compound, case, functional, remark, "FS energy referenced to the separated reactants, neutral dangling bond and gas-phase HCl [eV]"
near-interface Ge dangling bond with two Si and one Ge back-bonds at SiO2 on strain-relaxed Si0.5Ge0.5(001), "0.9 Å into the Si0.5Ge0.5 from interface 1, total charge 0, reaction: Ge• + HCl → Ge-Cl + H", LC-ωPBE, "one path at one site in one model; the released atom ends up bonded, not free; an end point may not be fully relaxed; the path dips below its end; the products have a lower arrangement; not checked against measurements", 0.75